* CN2OS2 (space group P212121), at 1 GPa: rVV10 (remark: without LO-TO splitting) highest-frequency Γ mode without LO–TO splitting 2138 cm-1
* CrB-type yttrium monosilicide (space group Cmcm, No. 63), biaxially strained by +3% in the (100) plane: DFT (r2SCAN) N(E) within ~0.2 eV of EF 0.534 states/eV per atom, ⟨vF⟩ 4.421 10⁵ m/s, E_strained − E_unstrained 21.77 meV atom⁻¹, direction-averaged in-plane stress σip (positive for tension) 4.968 GPa
* CaAg₄P₂ (space group Cmmm, No. 65): hybrid DFT (HSE06) lowest zone-center optical phonon frequency (negative if imaginary) 69.60 cm-1
* Ag₂NiSn (space group P4/mmm, No. 123): HSE12s N(E) within ~0.2 eV of EF 0.293 states/eV per atom, ⟨vF⟩ 10.85 10⁵ m/s